[DD-r²SCAN] α-Al2O3, zinc–zinc defect pair (Zn_Al–Zn_Al), most favourable atomic arrangement for each defect charge (remark: not checked against measurements): relaxation volume for q = -1, E_F at the VBM = 10.5 Å^3, relaxation volume of the defect with charge -1, electron chemical potential at the CBM = 2.4 Å^3
[DD-r²SCAN] 4H-SiC, sulfur–scandium defect pair (S_C–Sc_Si), most favourable atomic arrangement for each defect charge (remark: not checked against measurements): relaxation volume for q = +1, E_F at the VBM = 18.1 Å^3, relaxation volume of the defect with charge +1, electron chemical potential at the CBM = 18.5 Å^3, dE_f/dε_∥ ((001) biaxial strain, tension positive, charge state +1, E_F = E_VBM) = -673 meV/%, ∂E_form/∂ε for [100] uniaxial loading with free lateral relaxation, tensile strain positive, charge +1, Fermi energy at the VBM = -269 meV/%